Simulation summary

N4Pr6Si in Cmcm by r²SCAN -> formation energy -1.25 eV per atom
Ca3Bi2O7 in Cmc21, (100) surface by r2SCAN+rVV10 (remark: perhaps lowered by a distortion) -> E_surf 0.95 J/m2
CaO3Si in P2_1/c by G0W0 from r2SCAN -> theoretical G0W0 band gap 8.09 eV
HOSm in F-43m by HSE (remark: 4f levels left out) -> theoretical Eg (direct) 5.07 eV